Calculated properties

crystal & case & method & remark & result \\
\hline
amorphous InZnO_x (In/Zn = 1/3) & O atom (bonded to 1 In and 3 Zn at 1.98 to 2.18 Å), undefected host, quenched structure no. 1 & r²SCAN with semicore states & such values missed their lab check; a learned potential made the glass & C_Q (e²qQ/h) of ¹⁷O 2.25 MHz \\
amorphous Ga-Zn oxide (Ga:Zn = 5:1) & O atom (bonded to 1 Ga and 2 Zn; to 1 Ga and 3 Zn without the defect; 2.94 Å from the defect) at an O vacancy (charge 0; the missing O was bonded to 2 Ga and 2 Zn; nearest metals Zn at 1.6 Å, Ga at 1.6 Å, Zn at 2.2 Å, Ga at 2.3 Å and Ga at 3.2 Å) & LAK on r²SCAN geometries & such values missed their lab check; a learned potential made the glass & C_Q (e²qQ/h) of ¹⁷O 4.03 MHz \\
In-Ga-Zn oxide (amorphous, 1:1:4 metal atomic ratio) & O atom (neighbours Ga at 1.85 Å (which has 3 O), Ga at 1.90 Å (4 O), In at 2.14 Å (5 O); 2.93 Å from the defect) at an O vacancy holding one H (charge -1; as H on metal; the missing O was bonded to 1 Ga and 3 Zn; nearest metals Ga at 1.7 Å, Zn at 2.0 Å, Zn at 2.5 Å, Zn at 2.6 Å and Zn at 3.3 Å) & r2SCAN & such values missed their lab check; a learned potential made the glass; it may ionize in a larger cell; metals trap two of the electrons, and in HSE06 such forms are almost never as stable as charge +1; includes a lasting rearrangement of the glass & C_Q (e²qQ/h) of ¹⁷O 5.07 MHz; quadrupolar asymmetry 0.38 \\
amorphous InGaO_x (In/Ga = 1/5) & O atom (bonded to 4 Ga; to 3 Ga without the defect; 3.63 Å from the defect) at interstitial H (charge -1; as H on metal; nearest metals Ga at 1.7 Å, Ga at 1.8 Å, Ga at 2.3 Å, Ga at 2.8 Å and In at 3.3 Å) & HSE06 on r²SCAN geometries & such values missed their lab check; a learned potential made the glass; usually not the lowest form at this charge & C_Q (e²qQ/h) of ¹⁷O 2.21 MHz \\
In-Ga-Zn oxide (amorphous, 2:2:1 metal atomic ratio) & O atom (bonded to 3 In and 1 Zn at 2.02 to 2.35 Å), undefected host, quenched structure no. 2 & LAK on r²SCAN geometries & such values missed their lab check; a learned potential made the glass & C_Q (e²qQ/h) of ¹⁷O -2.18 MHz \\
amorphous-phase In$_{2}$O$_{3}$ & O atom (bonded to 3 In at 2.07 to 2.17 Å), undefected host, quenched structure no. 4 & r2SCAN & such values missed their lab check; a learned potential made the glass & C_Q (e²qQ/h) of ¹⁷O 4.26 MHz; quadrupolar asymmetry 0.78 \\
In-Ga-Zn oxide (amorphous, 2:1:3 metal atomic ratio) & O atom (bonded to 1 In and 3 Zn; 3.77 Å from the defect) at interstitial H (charge -1; as a hydroxyl; nearest metals Zn at 2.5 Å, Zn at 2.6 Å, In at 2.7 Å, In at 2.9 Å and Zn at 2.9 Å) & HSE06 on r²SCAN geometries & such values missed their lab check; a learned potential made the glass; it may ionize in a larger cell; metals trap two of the electrons, and in HSE06 such forms are almost never as stable as charge +1 & C_Q (e²qQ/h) of ¹⁷O 2.38 MHz \\
In-Ga-Zn oxide (amorphous, 1:3:6 metal atomic ratio) & O atom (bonded to 1 In, 1 Ga and 2 Zn at 1.81 to 2.34 Å), undefected host, quenched structure no. 4 & HSE06 on r²SCAN geometries & such values missed their lab check; a learned potential made the glass & C_Q (e²qQ/h) of ¹⁷O -3.87 MHz \\
low-density amorphous InGaZnO$_{4}$ (5.53 g/cm³) & O atom (bonded to 1 In, 1 Ga and 1 Zn; 3.00 Å from the defect) at interstitial H (charge +1; as a hydroxyl; nearest metals Zn at 2.6 Å, In at 2.7 Å, In at 2.8 Å, Ga at 3.2 Å and Ga at 3.2 Å) & r2SCAN & such values missed their lab check; a learned potential made the glass; includes a lasting rearrangement of the glass & C_Q (e²qQ/h) of ¹⁷O 5.25 MHz; quadrupolar asymmetry 0.83 \\
In-Ga-Zn oxide (amorphous, 2:1:1 metal atomic ratio) & O atom (bonded to 4 In; 3.96 Å from the defect) at interstitial H (charge +1; as a hydroxyl; nearest metals Zn at 2.5 Å, In at 2.5 Å, In at 2.6 Å, Ga at 2.7 Å and In at 3.1 Å) & LAK on r²SCAN geometries & such values missed their lab check; a learned potential made the glass & C_Q (e²qQ/h) of ¹⁷O -1.60 MHz \\
In-Ga-Zn oxide (amorphous, 2:1:2 metal atomic ratio) & O atom (bonded to 1 In, 1 Ga and 1 Zn at 1.79 to 2.12 Å), undefected host, quenched structure no. 4 & r2SCAN & such values missed their lab check; a learned potential made the glass & C_Q (e²qQ/h) of ¹⁷O 4.25 MHz; quadrupolar asymmetry 0.53 \\
In-Ga-Zn oxide (amorphous, 10:1:1 metal atomic ratio) & O atom (bonded to 2 In and 1 Ga; 3.20 Å from the defect) at an O vacancy holding one H (charge -1; as H on metal; the missing O was bonded to 4 In; nearest metals In at 1.7 Å, In at 1.9 Å, In at 2.2 Å, In at 3.1 Å and In at 3.7 Å) & r2SCAN & such values missed their lab check; a learned potential made the glass; it may ionize in a larger cell; metals trap two of the electrons, and in HSE06 such forms are almost never as stable as charge +1 & C_Q (e²qQ/h) of ¹⁷O 3.29 MHz; quadrupolar asymmetry 0.68 \\